Calculated properties

DFT (PBE) run on wurtzite GaBi [P6₃mc, hexagonal] finished: volume = 33.3 Å³/atom
DFT (PBEsol) run on zincblende YN finished: transverse speed of sound in a polycrystal = 2.583 km/s, elastic Debye temperature = 332.1 K
rev-vdW-DF2 run on Mo4SSeTe6 [Pm] finished: shortest distance from S to its first shell of neighbours = 2.416 Å, longest distance from S to its first shell of neighbours = 2.441 Å
PBE+D3(BJ) run on ordered W₀.₂₅Mo₀.₇₅S₁.₅Se₀.₅ [Cm, monoclinic], biaxial ε_∥ = +3%, (100) plane finished: electron effective mass = 0.64 m_e
DFT (PBEsol) run on BPO4 [P3221], at 15 GPa finished: enthalpy relative to the P3121 structure = 0.000 meV/atom
PET-OMAD-S (machine-learned potential) run on GeSe, sheet, +1.6% uniaxial strain in its plane, at right angles to a shortest lattice vector finished: energy relative to the unstrained cell = 1.459 meV/atom, uniaxial stress, positive in tension = 0.511 N/m
r2SCAN+rVV10 run on ordered Cd₀.₈Hg₀.₂S [Imm2, orthorhombic], biaxial ε_∥ = +3%, (001) plane finished: theoretical smallest direct gap = 0.968 eV
DFT (PBE) run on CuGaS₂ [P3m1, trigonal], biaxial ε_∥ = -4.5%, (0001) plane finished: strain normal to the (0001) plane = 2.844 %
SevenNet-l3i5 (machine-learned potential) run on Pd₆Ge₂Si [P6̄2c, hexagonal] finished: formation energy = -0.58 eV/atom
RPBE run on TiNiSi [P6̄2m, hexagonal] finished: formation energy = -0.79 eV/atom
DFT (PBE) run on ScAgHf₂O₆ [I4̄2m, tetragonal] (remark: doubtful: it includes the strain energy of another functional's geometry) finished: formation energy = -2.74 eV/atom
PET-MAD-S 1.6 (machine-learned potential) run on Ge₇C [P3m1, trigonal] finished: bulk modulus = 77 GPa
DFT (PBE) run on NdFe4B4 [P42/n] finished: lattice constant a = 7.053 Å, lattice constant c = 3.803 Å
DFT (PBE) run on PbB2GeO6 [R-3], -3% biaxial strain in the (0001) plane finished: energy relative to the unstrained cell = 16.59 meV/atom, mean in-plane stress, positive in tension = -7.629 GPa
PBE+U run on Eu₂Ru₅Ga₉ [I4/mmm, tetragonal] finished: largest spin moment on one atom = 6.680 μB
DFT-LDA run on AgSbI₄ [P3m1, trigonal] (remark: without LO-TO splitting) finished: highest zone-center phonon = 168 cm-1
MACE-MPA-0 (machine-learned potential) run on CaCd2As2 [P-3m1], +3% biaxial strain in the (0001) plane, other dimensions held finished: lowest optical phonon at the zone centre (negative if imaginary) = 55.58 cm⁻¹
DFT (PBE) run on layered LiCoO₂ [R3̄m, rhombohedral], [0001] axis strained uniaxially by +0.5% finished: lattice constant a = 2.846 Å, lattice constant c = 14.08 Å, density = 4.938 g/cm³, mean distance to the nearest neighbour = 1.978 Å, shortest distance from Li to its first shell of neighbours = 2.112 Å, longest distance from Li to its first shell of neighbours = 2.112 Å [measured: unstrained LiCoO2 (layered rhombohedral, R-3m): a = 2.817, c = 14.045 Å, density = 5.05 g/cm³]
PBE+U run on V2Fe2Al2O9 [P2] finished: magnetic moment = 0.00 μB/atom
LAK run on YNb [Cm] finished: volume = 26.2 Å³/atom
r2SCAN meta-GGA run on HfMo₂N₃ [P6₃/mmc, hexagonal], biaxial ε_∥ = +3%, (112̄0) plane finished: theoretical band gap = 0.00 eV
SCAN run on MgSi₃ [P6̄m2, hexagonal] (remark: doubtful: it includes the strain energy of another functional's geometry) finished: formation energy = 0.49 eV/atom
PBE0@PBE run on ordered Mg₀.₅Cd₀.₅Te [P4̄m2, tetragonal] finished: theoretical band gap = 2.97 eV
optB88-vdW run on Ti₂WVO₈ [Cmmm, orthorhombic] (remark: not the ground state; doubtful: it includes the strain energy of another functional's geometry) finished: formation energy = -2.90 eV/atom
HSE06@PBE run on NaLaZr₂O₆ [I4̄2m, tetragonal], biaxial ε_∥ = +3%, (001) plane finished: theoretical band gap = 5.42 eV
PBE+D3(BJ) run on HfSeTe [P2/m, monoclinic], +2.4% strain along the [100] axis, no transverse cell relaxation finished: theoretical band gap = 0.00 eV
DFT (PBE) run on MnFe₂ [Cmmm, orthorhombic], biaxial ε_∥ = +1.5%, (001) plane finished: volume = 11.4 Å³/atom
WC run on Fe₂Ni [P3̄m1, trigonal], biaxial ε_∥ = +2%, (0001) plane finished: density of states within about 0.2 eV of the Fermi level = 1.066 states/eV per atom, mean Fermi velocity = 2.758 10⁵ m/s, spin polarisation near the Fermi level = -67.67 %, largest spin moment on one atom = 2.622 μB
DFT (PBE) run on Rb2Se5 [P212121] (remark: doubtful: the k-points may have missed a band edge, or a crossing of bands) finished: electron effective mass = 1.05 m_e
DFT (PBE) run on ordered Mg₀.₆Cd₀.₂Hg₀.₂S₀.₂Se₀.₈ [Pm, monoclinic], biaxial ε_∥ = -1.2%, (001) plane finished: theoretical smallest direct gap = 0.721 eV
AM05 run on MnFeNi2 [C2/m], +1% uniaxial strain along [100] (remark: not the ground state) finished: magnetic moment = 1.42 μB/atom
DFT (PBE) run on HfVB2 [Pmc21] finished: density of states within about 0.2 eV of the Fermi level = 0.376 states/eV per atom